1. Mg5In3 [Cmmm, No. 65]: r2SCAN meta-GGA resistivity–mean free path product along the worst axis 11.3 ×10⁻¹⁶ Ω m²
2. ScPd6Au [P4/mmm, No. 123]: r2SCAN meta-GGA resistivity–mean free path product along the worst axis 11.9 ×10⁻¹⁶ Ω m²
3. Sc5Sn3P [P63/mcm]: r2SCAN meta-GGA resistivity–mean free path product along the worst axis 68.4 ×10⁻¹⁶ Ω m²
4. Sc3RhPd2 [P4/mmm, No. 123]: r2SCAN meta-GGA resistivity–mean free path product along the worst axis 10.7 ×10⁻¹⁶ Ω m²
5. La4AgSe2S [P2/m, No. 10]: r²SCAN+rVV10 resistivity–mean free path product along the worst axis 28.8 ×10⁻¹⁶ Ω m²
6. Hg2GaBr [P21/m, No. 11]: r²SCAN+rVV10 resistivity–mean free path product along the worst axis 111 ×10⁻¹⁶ Ω m²
7. SrNi6As2 [P4/mmm, No. 123]: r2SCAN meta-GGA resistivity–mean free path product along the worst axis 24.6 ×10⁻¹⁶ Ω m², transport spin polarization 29 %
8. YZnAl2 [Cmcm, No. 63]: r2SCAN meta-GGA resistivity–mean free path product along the worst axis 17.6 ×10⁻¹⁶ Ω m²
9. Ta3NbMn2 [P4/mmm, No. 123]: r2SCAN meta-GGA resistivity–mean free path product along the worst axis 23.9 ×10⁻¹⁶ Ω m²
10. Mg5RhCu [Cmcm]: r2SCAN meta-GGA resistivity–mean free path product along the worst axis 19.3 ×10⁻¹⁶ Ω m²
11. Sr2InBi5 [I4/mmm, No. 139]: r²SCAN+rVV10 resistivity–mean free path product along the worst axis 14.3 ×10⁻¹⁶ Ω m²
12. Co4Al13 [C2/m]: r2SCAN meta-GGA resistivity–mean free path product along the worst axis 36.3 ×10⁻¹⁶ Ω m²